DFT results

Compound  System  Theory  Remark  Activation enthalpy at 298 K relative to the separated reactants on the singlet surface [kJ/mol]
the gas-phase reaction MoOCl4 + Si(NH2)(OSiH3)3 → Mo(NHSi(OSiH3)3)(OH)Cl4  second reactant: a molecular model of an amino group on oxide; surface modeled: silicon oxynitride  ωB97M-V//ωB97X-D3(BJ) (ωB97X-V for some structures)  not checked against measurements  142.4